| Compound | Case | Method | Remark | Result |
|---|---|---|---|---|
| reaction Ti(CH3CH(CH3)O)2* + H* → Ti(CH3CH(CH3)O)* + CH3CH(CH3)OH* on N/Ti-terminated TiN(100) | - | RPBE//rev-vdW-DF2 | this method puts whole depositions too far uphill | reaction energy E_rxn, non-interacting separate adsorbates 1.82 eV |
| bare MgO(100) | etch step *OH + *OH → *O + H2O(g) (H2O forming from OH and a neighbouring OH; once the site has reacted with 2 HF), 1.41 nm² cell | RPBE//r²SCAN+rVV10 | not checked against measurements; the initial surface may have a lower form | net energy change of the reaction ending in isolated products 0.53 eV; reaction energy (to the adsorbed products, before desorption) -0.45 eV |